Computed values

Within HSE06@PBE, GeZr₂O₆ [C2] ([001] axis strained uniaxially by +1.5%) is found to have a computed band gap of 6.17 eV. Within r²SCANh, Sc3Al2N5 [R-3m] (-4.5% biaxial strain in the (0001) plane) is found to have a computed band gap of 1.23 eV.